{"compound": "hexagonal Be3PTi2", "space_group": "P6_3/mmc", "system": "no spin", "method": "r²SCAN", "mean atomic volume [Å^3/atom]": 11.0}